Computed values

* TaWMo<sub>2</sub>Si<sub>8</sub> [#119]: PET-OMAD-S (machine-learned potential) compression modulus 198 GPa
* Cs<sub>2</sub>SbNbO<sub>6</sub> [#123]: PBE compression modulus 116 GPa
* Sc<sub>2</sub>SeTe<sub>2</sub> [#166]: LDA compression modulus 41 GPa
* Cr2Te3 [R-3]: PET-OMat-S (machine-learned potential) compression modulus 34 GPa
* trigonal elemental selenium [#152]: LAK compression modulus 17 GPa [observed: bulk modulus 9.097 GPa]
* LiPSe<sub>2</sub> [#123]: PBE compression modulus 63 GPa
* TaNbTe5 [Pm]: PET-OMAD-S (machine-learned potential) compression modulus 53 GPa
* WMoN<sub>2</sub> [#194]: PET-OMat-S (machine-learned potential) compression modulus 369 GPa
* GeCuPF [#123]: PET-MAD-S 1.6 (machine-learned potential) compression modulus 89 GPa
* B1 indium mononitride: LDA compression modulus 189 GPa [observed: bulk modulus 170 GPa (rocksalt)]
* Fe4Co3Ni [P4/mmm]: MEAM (force field) compression modulus 205 GPa
* Mg<sub>2</sub>CdZnSe<sub>4</sub> [#123]: SevenNet-l3i5 (machine-learned potential) compression modulus 66 GPa